clean Ru(0001) vs. SiOCH modelled as methylated a-SiO2 with 2.8 Si-CH3/nm² and 1.4 OH/nm², initial uptake of bis(ethylcyclopentadienyl)ruthenium after the inhibitor 2,2,6,6-tetramethyl-3,5-heptanedione (enol) (100 Pa; a full layer wherever it stays), precursor at 10 Pa / transition-state theory on rev-vdW-DF2//r2SCAN+rVV10 (no better than guessing on published processes) (remark: this method missed its lab check on sticking probabilities; first steps on ideal surfaces, not a film's selectivity; one patch of a glass that a learned potential made; the limits are for a further step that takes 1 s or no time; the slab may have a lower form; this approach missed its lab check on selectivity; uptake on Ru(0001) is rough; uptake on SiOCH may be too high) / lower bound on the base-10 logarithm of the uptake rate on Ru(0001) relative to SiOCH at 150 °C: 0.9 / orders of magnitude by which uptake on Ru(0001) is faster than on SiOCH at 150 °C, upper limit: 3.9